[PBEsol] Ga4CdZnO8 in F-43m, cubic: density ρ = 6.316 g/cm3, mean nearest-neighbour (NN) spacing = 2.005 Å, cell parameter a = 8.504 Å, mean separation ⟨d⟩ between cadmium and its 4 closest neighbors = 2.102 Å, mean separation ⟨d⟩ between zinc and its 4 closest neighbors = 2.016 Å
[PBEsol] Al6As3SbP2 in Cm, monoclinic: density ρ = 3.435 g/cm3, mean nearest-neighbour (NN) spacing = 2.424 Å, cell parameter a = 6.962 Å, lattice parameter b = 12.07 Å, unit cell dimension c = 6.957 Å, β angle of the conventional unit cell = 109.4 °